Relaxed structures from a DFT study of interstitial H near the interface of Si3N4 on Si(111)

They can include metastable forms and reference structures, such as a clean host or a free molecule. Learned potentials proposed many of the starting structures, and made any amorphous part.

A periodic cell (H26N83Si172, charge -1), relaxed in r2SCAN:
281
Lattice="11.5491 0 0 0 13.3358 0 -0.9832 0.6514 26.3475" pbc="T T T"
Si 7.387 6.572 0.434
Si 1.542 3.252 0.484
Si 11.156 6.717 0.466
Si 3.617 6.912 0.586
Si 3.613 0.154 0.746
Si 5.241 3.609 0.666
Si 1.842 10.182 0.673
Si 5.717 10.215 0.717
Si 11.483 0.044 0.833
Si 9.344 10.221 0.912
Si 9.29 3.462 0.975
Si 7.573 0.185 1.102
Si 1.637 5.621 1.124
Si 11.357 9.019 1.25
Si 7.494 8.864 1.393
Si 3.484 2.351 1.536
Si 5.446 5.75 1.529
Si 3.718 9.081 1.465
Si 11.232 2.285 1.589
Si 7.251 2.475 1.603
Si 9.313 5.716 1.591
Si 5.562 12.404 1.573
Si 1.783 12.319 1.678
Si 9.503 12.395 1.774
Si 1.686 5.663 3.623
Si 11.363 9.013 3.708
Si 3.677 9.034 3.824
Si 7.477 8.974 3.796
Si 11.308 2.338 3.92
Si 3.585 2.368 3.885
Si 7.416 2.401 3.934
Si 5.538 5.727 3.886
Si 9.37 5.728 3.923
Si 5.546 12.394 3.909
Si 1.773 12.337 3.991
Si 9.467 12.369 4.056
Si 1.721 7.88 4.513
Si 3.583 4.599 4.607
Si 11.331 4.588 4.594
Si 9.434 7.955 4.623
Si 7.475 11.233 4.617
Si 1.689 1.247 4.718
Si 5.512 1.278 4.707
Si 9.359 1.279 4.731
Si 7.447 4.611 4.702
Si 5.559 7.931 4.678
Si -0.164 11.203 4.682
Si 3.681 11.222 4.702
Si 1.721 7.89 6.91
Si -0.235 4.586 6.973
Si 3.609 4.587 6.998
Si 7.468 4.604 7.045
Si 5.547 7.938 7.03
Si 9.407 7.936 6.983
Si 3.66 11.242 7.017
Si -0.203 11.255 7.019
Si 7.449 11.26 6.986
Si 1.698 1.271 7.066
Si 5.536 1.277 7.053
Si 9.364 1.266 7.078
Si -0.21 6.804 7.734
Si 1.722 10.124 7.711
Si 9.387 10.163 7.724
Si 1.673 3.503 7.834
Si 5.552 3.502 7.848
Si 9.384 3.482 7.846
Si 3.628 6.793 7.789
Si 7.467 6.827 7.789
Si 5.554 10.156 7.839
Si -0.236 13.501 7.829
Si 3.631 13.462 7.793
Si 7.431 13.477 7.86
Si 1.713 10.161 10.032
Si 9.376 10.165 10.041
Si -0.211 6.801 10.085
Si 7.441 6.817 10.136
Si 3.65 13.457 10.125
Si 1.662 3.512 10.209
Si 5.587 3.501 10.233
Si 9.367 3.466 10.223
Si 3.647 6.771 10.157
Si 5.533 10.167 10.188
Si -0.234 13.539 10.199
Si 7.421 13.474 10.253
Si -0.228 9.059 10.709
Si 3.626 2.354 10.821
Si 3.581 9.009 10.832
Si 9.38 5.724 10.861
Si 7.477 9.046 10.855
Si 1.712 12.381 10.863
Si 9.392 12.357 10.877
Si 1.7 5.745 10.999
Si -0.26 2.432 11.104
Si 5.568 5.712 11.097
Si 5.493 12.353 11.11
Si 7.465 2.341 11.153
Si -0.261 9.074 12.995
Si 3.612 2.354 13.114
Si 3.491 9.038 13.143
Si 9.373 5.802 13.18
Si 7.415 9.073 13.168
Si 9.394 12.343 13.198
Si 1.684 12.447 13.198
Si 1.785 5.806 13.387
Si -0.285 2.569 13.536
Si 5.605 5.728 13.539
Si 5.414 12.317 13.55
Si 7.481 2.307 13.631
Si 9.381 8.043 13.873
Si -0.188 11.25 13.876
Si 1.673 1.361 14.012
Si 5.445 8.079 13.996
Si 7.464 11.244 14.02
Si 3.647 4.483 14.076
Si 1.541 8.059 14.072
Si -0.239 5.034 14.198
Si 3.398 11.119 14.159
Si 9.547 1.069 14.279
Si 5.321 1.217 14.319
Si 7.646 4.661 14.325
H 7.652 11.041 15.49
N 9.693 8.222 15.589
N 5.379 8.665 15.624
N 0.155 11.222 15.616
N 1.953 1.456 15.721
N 3.516 3.896 15.682
H 7.096 2.166 15.778
N -0.533 5.874 15.812
N 1.047 8.428 15.794
N 3.004 10.453 15.797
N 9.864 13.6 15.842
N 4.774 1.245 16.044
N 8.092 4.828 16.023
H 9.37 9.109 15.965
H 6.11 8.297 16.231
Si 3.336 2.254 16.296
Si -0.413 7.616 16.314
Si 1.336 10.105 16.314
H 1.535 0.782 16.368
Si 9.72 5.02 16.629
Si 4.302 9.568 16.612
Si -0.574 12.405 16.642
H -0.298 3.184 16.65
N 7.143 2.273 16.79
N 10.279 3.399 16.839
Si 7.09 3.965 17.244
N 7.054 13.028 17.225
Si 8.778 13.381 17.181
Si 4.001 4.41 17.279
Si 5.939 1.165 17.351
N 5.613 4.643 17.485
H 3.187 7.649 17.501
H 8.192 7.864 17.517
H 3.52 12.426 17.544
N 5.226 10.573 17.643
N 9.681 11.927 17.649
H 1.95 5.395 17.684
N 0.661 13.06 17.712
N 3.639 8.518 17.778
N 3.245 2.88 17.872
N 10.847 8.162 18.042
N 1.003 10.398 18.012
Si 6.621 11.512 17.987
N 2.885 5.521 18.056
H 0.306 0.549 18.192
N 9.591 5.822 18.15
Si 9.643 2.742 18.277
N 9.396 1.065 18.419
Si 9.278 7.445 18.394
N 7.864 10.376 18.497
N 3.227 12.159 18.479
N 8.17 3.645 18.614
Si 1.564 11.935 18.691
H 10.134 5.401 18.897
N 5.11 1.436 18.978
Si 0.097 9.341 19.037
Si 9.255 11.23 19.121
H 0.177 3.497 19.181
Si 4.464 11.162 19.155
N 6.114 8.145 19.325
Si 4.413 8.383 19.288
Si 3.727 2.559 19.442
N -0.623 2.938 19.446
N 5.899 12.076 19.427
H 7.334 1.091 19.483
Si 7.333 9.282 19.648
Si 3.044 5.562 19.774
Si 8.68 0.692 19.926
H 1.672 1.564 19.891
N 8.464 7.802 19.977
N 10.358 10.174 19.99
Si 7.772 4.227 20.137
N 3.677 7.123 20.127
Si 5.566 13.581 20.116
N 4.128 9.823 20.249
N 4.042 4.158 20.257
N 6.582 5.457 20.262
N 8.603 12.35 20.288
Si 6.801 7.054 20.439
N 1.184 8.986 20.356
N 1.51 11.963 20.418
N 2.389 2.007 20.46
N 1.532 6.057 20.653
H 9.061 7.914 20.805
N 9.255 4.565 20.936
Si 2.189 7.665 20.86
Si 10.332 3.184 21.012
N 9.12 1.851 21.15
N 6.719 3.256 21.113
Si 5.481 4.439 21.191
N 7.204 9.967 21.184
N 4.375 12.912 21.206
Si 1.372 10.49 21.361
N 6.557 0.658 21.495
Si 2.769 12.516 21.594
Si 7.767 11.568 21.693
Si 10.238 10.124 21.773
Si 7.521 2.009 21.902
N 0.304 3.821 21.917
Si 0.714 5.487 22.049
Si 3.776 9.661 22.03
N 6.448 7.416 22.087
Si 1.958 1.988 22.187
N 2.746 10.945 22.323
N 2.749 8.259 22.381
Si 9.404 5.126 22.516
Si 6.601 9.023 22.524
N 0.17 10.463 22.512
Si 5.5 13.13 22.504
N -0.806 6.21 22.552
N 9.145 11.19 22.575
N 9.636 8.723 22.736
N 2.437 13.709 22.7
N 5.189 4.991 22.849
N 6.565 11.923 22.98
N 5.089 9.608 23.061
N 0.5 1.73 23.201
N 3.235 2.74 23.209
N 8.032 5.681 23.277
Si 6.388 6.189 23.341
N 9.812 3.69 23.427
N 1.774 5.873 23.377
N 7.558 2.12 23.587
Si -0.101 3.267 23.577
Si 10.524 7.521 23.638
Si 2.026 7.551 23.793
Si 8.94 9.956 23.782
Si 3.326 1.108 23.946
N 4.951 13.92 23.898
Si 4.271 3.918 23.968
N 7.315 9.572 24.049
N 0.466 8.245 24.128
Si 5.976 10.7 24.065
H 1.67 5.289 24.205
Si 0.236 9.987 24.182
Si 6.225 1.566 24.53
Si 8.708 3.017 24.543
Si 0.685 1.371 24.915
N 5.376 2.962 24.934
N 10.211 10.241 24.89
Si 8.254 5.965 24.962
H 3.924 8.073 25.009
H 2.068 11.253 24.981
N 6.631 6.664 25.072
N 9.656 7.011 25.118
N 0.508 3.253 25.189
N 2.998 7.7 25.198
H 10.197 11.206 25.221
H 4.976 12.285 25.239
H 6.038 3.637 25.316
H 3.519 5.756 25.295
N 1.201 10.829 25.285
N 2.365 0.94 25.355
H 9.367 2.068 25.423
N 3.808 4.786 25.372
N 5.09 11.281 25.38
H 7.841 13.612 25.516
N 8.269 4.344 25.58
N -0.537 13.838 25.591
N 6.989 0.755 25.774
H 8.147 11.26 25.83

A periodic cell (H26N83Si172, charge +1), relaxed in r2SCAN:
281
Lattice="11.5491 0 0 0 13.3358 0 -0.9832 0.6514 26.3475" pbc="T T T"
Si 7.405 6.58 0.415
Si 11.127 6.703 0.491
Si 3.611 6.944 0.583
Si 1.779 10.211 0.612
Si 11.157 0.43 0.714
Si 5.682 10.241 0.705
Si 3.606 0.282 0.764
Si 5.185 3.544 0.828
Si 1.566 3.47 0.918
Si 9.33 10.274 0.894
Si 7.454 0.194 1.139
Si 9.215 3.467 1.055
Si 1.628 5.785 1.32
Si 11.316 9.025 1.263
Si 1.585 12.491 1.308
Si 7.472 8.907 1.387
Si 3.676 9.137 1.444
Si 5.44 5.769 1.488
Si 9.276 5.736 1.612
Si 5.469 12.413 1.613
Si 7.199 2.455 1.677
Si 3.445 2.377 1.825
Si 11.187 2.455 1.829
Si 9.42 12.468 1.769
Si 11.321 9.047 3.719
Si 1.638 12.443 3.748
Si 1.658 5.757 3.761
Si 7.448 9.005 3.796
Si 3.632 9.084 3.81
Si 5.508 5.749 3.875
Si 5.487 12.416 3.941
Si 7.357 2.428 4.01
Si 9.331 5.755 3.951
Si 3.561 2.4 4.113
Si 11.258 2.416 4.117
Si 9.415 12.42 4.057
Si 1.686 7.965 4.582
Si 9.396 7.987 4.635
Si 3.545 11.302 4.599
Si 7.429 11.264 4.621
Si 11.345 11.259 4.638
Si 7.407 4.648 4.734
Si 3.562 4.665 4.688
Si 11.292 4.673 4.694
Si 5.518 7.968 4.658
Si 1.63 1.252 4.775
Si 5.49 1.276 4.807
Si 9.3 1.309 4.802
Si 3.576 11.293 6.949
Si 11.281 4.632 7.05
Si 1.69 7.943 6.965
Si 5.513 7.963 7.019
Si 9.378 7.961 6.996
Si -0.228 11.297 6.995
Si 7.417 11.288 6.992
Si 1.657 1.268 7.117
Si 5.514 1.288 7.135
Si 9.318 1.286 7.142
Si 3.588 4.628 7.063
Si 7.436 4.633 7.075
Si 1.681 10.173 7.733
Si 9.363 10.193 7.71
Si -0.24 6.848 7.778
Si 3.602 6.835 7.822
Si 7.434 6.859 7.797
Si 5.49 10.195 7.784
Si 3.595 13.473 7.824
Si 1.645 3.519 7.853
Si 5.529 3.527 7.89
Si 9.348 3.51 7.884
Si -0.278 13.515 7.869
Si 7.402 13.484 7.92
Si 9.358 10.182 10.033
Si -0.232 6.821 10.12
Si 7.419 6.836 10.143
Si 1.687 10.192 10.053
Si 1.644 3.517 10.227
Si 3.631 6.793 10.185
Si 5.495 10.189 10.153
Si -0.261 13.546 10.235
Si 3.627 13.459 10.153
Si 5.572 3.514 10.268
Si 9.343 3.48 10.257
Si 7.401 13.477 10.301
Si -0.25 9.079 10.716
Si 3.609 2.36 10.832
Si 3.559 9.032 10.836
Si 7.447 9.07 10.833
Si 9.354 5.741 10.879
Si 1.69 12.397 10.899
Si 9.372 12.357 10.902
Si 1.686 5.753 11.008
Si -0.28 2.44 11.122
Si 5.556 5.728 11.113
Si 5.47 12.351 11.127
Si 7.448 2.35 11.184
Si -0.269 9.068 12.999
Si 3.612 2.346 13.125
Si 3.483 9.039 13.146
Si 9.361 5.796 13.197
Si 7.402 9.072 13.154
Si 9.387 12.323 13.217
Si 1.678 12.446 13.231
Si 1.786 5.789 13.393
Si -0.291 2.559 13.552
Si 5.611 5.728 13.55
Si 5.407 12.3 13.562
Si 7.481 2.301 13.656
Si 9.37 8.038 13.87
Si -0.19 11.234 13.884
Si 1.673 1.363 14.032
Si 5.438 8.073 13.992
Si 7.455 11.229 14.031
Si 3.662 4.478 14.076
Si 1.538 8.043 14.062
Si -0.242 5.014 14.19
Si 3.394 11.108 14.179
Si 9.545 1.049 14.288
Si 5.328 1.201 14.319
Si 7.645 4.653 14.362
H 7.638 11.007 15.499
N 9.691 8.205 15.586
N 5.373 8.638 15.627
N 0.16 11.188 15.622
N 1.96 1.472 15.742
N 3.573 3.885 15.684
H 7.12 2.172 15.798
N -0.529 5.84 15.811
N 1.048 8.398 15.787
N 3.004 10.424 15.813
N 9.861 13.548 15.84
N 4.788 1.217 16.045
H 9.386 9.097 15.969
N 8.099 4.811 16.065
H 6.103 8.258 16.227
Si 3.366 2.246 16.297
Si -0.414 7.582 16.296
Si 1.336 10.07 16.312
H 1.549 0.791 16.385
H -0.307 3.113 16.609
Si 9.74 4.973 16.632
Si 4.295 9.526 16.621
Si -0.57 12.367 16.642
N 7.155 2.254 16.814
N 10.271 3.337 16.796
N 7.049 12.98 17.229
Si 8.774 13.304 17.17
Si 5.957 1.13 17.343
Si 7.115 3.939 17.294
Si 4.052 4.397 17.278
H 3.194 7.602 17.517
H 8.193 7.736 17.511
N 5.651 4.637 17.553
N 9.684 11.854 17.64
H 3.513 12.412 17.576
H 1.993 5.343 17.689
N 5.214 10.529 17.661
N 0.657 13.025 17.716
N 3.64 8.473 17.795
N 3.302 2.871 17.874
N 10.856 8.106 18.032
N 1.005 10.355 18.017
Si 6.61 11.469 17.994
N 2.928 5.498 18.053
H 0.314 0.522 18.193
Si 9.652 2.661 18.235
N 9.653 5.746 18.181
N 9.395 0.987 18.398
Si 9.299 7.37 18.388
N 7.852 10.322 18.492
N 3.217 12.135 18.508
N 8.212 3.581 18.658
Si 1.55 11.895 18.688
H 10.365 5.411 18.823
N 5.149 1.405 18.976
Si 0.108 9.278 19.024
H 0.25 3.307 19.089
Si 9.26 11.154 19.109
Si 4.454 11.12 19.159
Si 4.408 8.339 19.306
Si 3.792 2.539 19.433
N -0.585 2.807 19.36
N 6.11 8.079 19.351
N 5.89 12.031 19.442
H 7.376 1.052 19.505
Si 7.327 9.227 19.639
Si 3.072 5.523 19.765
Si 8.716 0.608 19.914
H 1.934 1.306 19.981
N 8.479 7.758 19.965
N 10.359 10.088 19.982
Si 5.569 13.543 20.109
Si 7.889 4.144 20.203
N 3.683 7.081 20.158
N 4.099 4.129 20.287
N 6.701 5.389 20.312
N 4.119 9.789 20.264
N 8.624 12.269 20.294
Si 6.853 7 20.436
N 1.193 8.929 20.351
N 1.479 11.935 20.426
N 2.512 1.984 20.478
N 1.556 5.957 20.649
H 9.072 7.861 20.798
Si 2.175 7.595 20.875
Si 10.483 3.028 20.959
N 9.38 4.379 21.044
N 9.213 1.718 21.169
N 6.8 3.204 21.2
Si 5.56 4.391 21.176
N 7.184 9.912 21.179
N 4.359 12.904 21.229
Si 1.37 10.446 21.356
N 6.592 0.596 21.477
Si 2.733 12.528 21.586
N 0.505 3.535 21.73
Si 7.792 11.49 21.69
Si 10.246 9.983 21.752
Si 7.608 1.904 21.909
Si 0.785 5.247 22.04
Si 3.757 9.649 22.033
Si 1.775 2.243 22.119
N 6.527 7.357 22.101
N 2.732 10.952 22.334
N 2.74 8.235 22.392
Si 6.578 8.974 22.513
N 0.169 10.333 22.507
Si 5.537 13.077 22.472
Si 9.524 4.893 22.64
N -0.688 5.973 22.648
N 9.155 11.038 22.57
N 2.303 13.799 22.648
N 9.66 8.551 22.727
N 5.216 5.015 22.854
H 2.839 5.604 22.931
N 6.59 11.879 22.997
N 5.074 9.569 23.064
N 3.105 2.892 23.318
N 8.11 5.516 23.316
N 1.9 5.76 23.308
Si 6.513 6.149 23.34
N 7.637 1.947 23.614
N 9.918 3.548 23.644
Si 10.554 7.339 23.648
N 0.76 1.966 23.696
N 4.954 0.65 23.784
Si 3.328 1.084 23.845
Si 2.033 7.461 23.78
Si 8.936 9.789 23.754
H 0.763 0.976 23.916
Si 4.412 3.947 23.956
N 7.298 9.491 24.047
N 0.474 8.098 24.143
Si 5.979 10.65 24.064
Si 0.218 9.84 24.161
Si 6.222 1.568 24.506
Si -0.44 2.783 24.582
Si 8.738 2.786 24.642
Si 2.12 2.978 24.899
N 5.526 3.058 24.878
N 10.192 10.05 24.882
H 2.089 11.027 24.939
Si 8.297 5.782 25.012
H 3.954 7.886 25.009
N 6.686 6.543 25.09
H 6.266 3.687 25.21
N 9.686 6.856 25.156
N 2.997 7.598 25.195
N 1.153 10.765 25.227
H 10.135 10.987 25.263
H 5.077 12.303 25.257
N 2.808 1.47 25.441
N 9.952 1.801 25.44
N 3.424 4.351 25.413
H 2.914 5.237 25.364
N 5.095 11.291 25.364
H 7.574 13.412 25.543
N 0.691 3.635 25.567
N 8.229 4.141 25.645
N 6.904 0.787 25.812
H 8.176 11.292 25.795

A periodic cell (H26N83Si172, net moment 1 μB), relaxed in r2SCAN:
281
Lattice="11.5491 0 0 0 13.3358 0 -0.9832 0.6514 26.3475" pbc="T T T"
Si 7.387 6.625 0.393
Si 11.153 6.706 0.474
Si 3.577 6.986 0.573
Si 1.764 10.304 0.568
Si 1.597 3.196 0.74
Si 5.248 3.715 0.712
Si 5.686 10.218 0.691
Si 3.817 0.203 0.805
Si 10.905 0.489 0.807
Si 9.324 10.278 0.893
Si 7.434 0.225 1.121
Si 9.214 3.538 1.069
Si 1.645 5.631 1.15
Si 1.529 12.624 1.161
Si 11.335 9.054 1.251
Si 7.477 8.906 1.368
Si 3.635 9.188 1.433
Si 5.437 5.869 1.529
Si 9.268 5.799 1.602
Si 3.593 2.38 1.657
Si 7.202 2.52 1.66
Si 5.568 12.337 1.69
Si 11.172 2.515 1.847
Si 9.325 12.443 1.827
Si 1.663 5.72 3.644
Si 11.326 9.078 3.699
Si 1.609 12.497 3.701
Si 7.443 9.031 3.784
Si 3.616 9.122 3.793
Si 5.507 5.809 3.887
Si 9.333 5.795 3.936
Si 3.588 2.418 3.978
Si 7.362 2.459 3.987
Si 5.485 12.427 3.992
Si 11.252 2.448 4.121
Si 9.381 12.438 4.098
Si 1.686 7.946 4.509
Si 3.565 4.669 4.628
Si 9.398 8.022 4.62
Si 3.507 11.341 4.581
Si 11.34 11.292 4.62
Si 1.653 1.3 4.721
Si 7.408 4.683 4.714
Si 11.298 4.705 4.664
Si 5.507 8.018 4.66
Si 7.417 11.269 4.66
Si 5.49 1.314 4.778
Si 9.296 1.341 4.796
Si 1.693 7.949 6.909
Si 3.567 11.32 6.929
Si 3.588 4.644 7.012
Si -0.261 4.667 7.02
Si 5.512 8.002 7.012
Si 9.383 7.996 6.978
Si -0.228 11.322 6.977
Si 7.414 11.303 7.015
Si 1.672 1.308 7.069
Si 5.513 1.319 7.107
Si 9.32 1.314 7.13
Si 7.442 4.664 7.053
Si 1.679 10.183 7.699
Si 9.369 10.221 7.711
Si -0.263 0.213 7.834
Si 1.649 3.549 7.825
Si -0.235 6.878 7.753
Si 3.604 6.851 7.786
Si 7.439 6.892 7.774
Si 5.477 10.225 7.787
Si 3.595 13.502 7.798
Si 9.357 3.542 7.86
Si 5.532 3.557 7.859
Si 7.401 13.515 7.903
Si 1.691 10.21 10.023
Si 9.365 10.21 10.03
Si -0.224 6.852 10.094
Si 7.433 6.868 10.119
Si 5.494 10.215 10.147
Si 3.632 13.486 10.125
Si 1.65 3.547 10.2
Si 5.58 3.546 10.237
Si 9.356 3.512 10.231
Si 3.638 6.816 10.153
Si -0.248 13.576 10.204
Si 7.404 13.508 10.281
Si -0.243 9.105 10.703
Si 3.617 2.389 10.796
Si 3.559 9.052 10.82
Si 7.45 9.099 10.823
Si 9.366 5.77 10.86
Si 1.697 12.42 10.872
Si 9.382 12.392 10.879
Si 1.692 5.782 10.98
Si -0.271 2.468 11.103
Si 5.573 5.761 11.084
Si 5.473 12.379 11.107
Si 7.459 2.383 11.155
Si -0.26 9.097 12.982
Si 3.632 2.383 13.084
Si 3.488 9.062 13.13
Si 7.409 9.101 13.143
Si 9.385 5.823 13.179
Si 9.397 12.355 13.194
Si 1.688 12.474 13.208
Si 1.797 5.821 13.361
Si -0.278 2.582 13.538
Si 5.647 5.764 13.52
Si 5.414 12.327 13.537
Si 7.502 2.334 13.622
Si 9.379 8.064 13.851
Si -0.183 11.264 13.863
Si 1.696 1.397 14.004
Si 3.692 4.528 14.015
Si 1.542 8.069 14.047
Si 5.445 8.103 13.981
Si 7.465 11.261 14.009
Si -0.222 5.038 14.18
Si 3.397 11.133 14.164
Si 9.554 1.073 14.279
Si 5.36 1.237 14.267
Si 7.684 4.675 14.353
H 7.647 11.046 15.477
N 3.622 3.952 15.624
N 9.694 8.217 15.567
N 5.358 8.646 15.623
N 0.152 11.209 15.602
N 2.006 1.521 15.707
H 7.195 2.189 15.777
N -0.5 5.854 15.807
N 1.047 8.418 15.772
N 2.996 10.445 15.795
N 9.853 13.578 15.837
N 4.835 1.262 15.989
H 9.382 9.102 15.959
N 8.17 4.797 16.051
Si 3.423 2.304 16.225
H 6.074 8.251 16.231
Si -0.412 7.599 16.283
Si 1.327 10.091 16.295
H 1.583 0.864 16.367
H -0.229 3.118 16.644
Si 4.281 9.544 16.614
Si -0.583 12.384 16.623
Si 9.797 4.972 16.65
N 7.215 2.255 16.795
N 10.362 3.354 16.874
Si 4.11 4.455 17.225
N 7.054 12.993 17.218
Si 8.777 13.337 17.177
Si 5.991 1.147 17.296
Si 7.178 3.941 17.284
N 5.716 4.661 17.503
H 3.183 7.622 17.512
H 8.188 7.716 17.485
H 3.48 12.423 17.545
N 5.192 10.557 17.648
N 9.674 11.869 17.626
H 2.043 5.378 17.657
N 0.647 13.056 17.68
N 3.383 2.929 17.788
N 3.621 8.498 17.789
N 2.971 5.527 18.042
N 10.843 8.126 18.01
N 0.986 10.373 17.997
Si 6.593 11.487 17.986
H 0.272 0.524 18.182
N 9.681 5.761 18.188
Si 9.715 2.662 18.291
N 9.419 0.99 18.426
Si 9.292 7.379 18.377
N 7.827 10.328 18.471
N 3.189 12.159 18.482
N 8.266 3.589 18.659
Si 1.522 11.918 18.66
H 10.387 5.443 18.846
N 5.195 1.431 18.912
Si 0.093 9.292 19.009
Si 4.425 11.154 19.149
Si 9.237 11.16 19.09
H 0.26 3.322 19.221
Si 3.901 2.611 19.326
N 6.076 8.079 19.345
Si 4.373 8.365 19.311
N 5.866 12.056 19.426
H 7.39 1.088 19.517
N -0.544 2.755 19.458
Si 7.295 9.231 19.617
H 1.916 1.508 19.764
Si 3.091 5.527 19.767
Si 8.706 0.608 19.934
N 8.459 7.778 19.942
N 10.336 10.095 19.959
Si 5.53 13.571 20.078
Si 7.932 4.142 20.209
N 4.172 4.166 20.23
N 3.639 7.108 20.159
N 2.569 2.095 20.275
N 6.754 5.392 20.323
N 1.163 8.927 20.34
N 4.082 9.826 20.25
N 8.588 12.264 20.277
Si 6.838 7.006 20.434
N 1.413 11.959 20.389
N 1.571 5.893 20.712
H 9.046 7.89 20.779
Si 2.137 7.584 20.897
Si 10.49 2.943 21.062
N 9.421 4.332 21.08
N 9.195 1.665 21.238
N 6.824 3.193 21.151
Si 5.597 4.389 21.195
N 7.141 9.91 21.157
N 4.278 12.94 21.16
Si 1.337 10.473 21.336
N 6.526 0.608 21.455
Si 2.638 12.623 21.54
Si 10.218 9.984 21.729
Si 7.747 11.484 21.667
Si 7.55 1.894 21.929
Si 2.044 2.353 21.91
N 0.556 3.402 21.911
Si 3.708 9.712 22.02
N 6.483 7.359 22.091
Si 0.816 5.193 22.155
N 2.688 11.037 22.309
N 2.691 8.297 22.385
Si 5.453 13.074 22.428
N 2.19 0.661 22.505
Si 6.523 8.978 22.496
N 0.134 10.359 22.486
N 9.116 11.031 22.542
Si 9.502 4.854 22.683
N -0.685 5.908 22.717
N 9.642 8.543 22.696
N 5.243 4.954 22.854
N 6.535 11.889 22.946
N 5.029 9.597 23.041
N 3.208 2.87 23.147
H 2.848 5.61 23.077
N 8.1 5.548 23.312
Si 6.468 6.138 23.338
N 1.895 5.818 23.377
N 7.453 2.007 23.625
Si 10.537 7.334 23.641
H -0.263 13.583 23.582
N 9.804 3.451 23.66
Si 8.901 9.778 23.727
N 4.831 13.912 23.737
Si 3.244 1.213 23.78
Si 2.015 7.517 23.793
Si 4.309 3.938 23.999
N 7.26 9.51 24.018
Si 5.947 10.672 24.043
N 0.076 1.063 24.063
N 0.44 8.125 24.124
Si 0.18 9.858 24.142
Si 6.073 1.472 24.502
Si -0.74 2.452 24.582
Si 8.505 2.88 24.684
N 10.152 10.06 24.855
H 2.032 11.112 24.872
N 5.284 2.881 24.956
Si 8.251 5.876 25.004
H 3.891 8.157 25.002
N 6.667 6.648 25.055
N 9.66 6.911 25.146
N 2.982 7.745 25.19
N 1.122 10.796 25.187
H 10.08 10.995 25.239
H 4.878 12.263 25.18
H 3.451 5.74 25.316
N 2.688 0.912 25.367
H 5.945 3.493 25.433
N 3.871 4.821 25.394
N 5.057 11.273 25.354
Si 1.011 1.163 25.483
H 7.592 13.481 25.546
N 9.502 1.818 25.582
N 0.563 2.898 25.606
N 8.138 4.267 25.662
N 6.751 0.651 25.786
H 8.172 11.323 25.803
